Simulation summary

compound; space group; system; method; E_CBM − E_CBM(rutile TiO2) at the HSE06 level [eV]; VBO relative to rutile TiO2 (HSE06, positive for a VBM below that of the rutile) [eV]; min(CBO, VBO) with respect to rutile TiO2 (HSE06) [eV]
CdGaSbTe; Pmn21; (100) surface, against: TiO2; band alignment (HSE06, as a correction to r2SCAN+rVV10); 1.04; -3.18; -3.18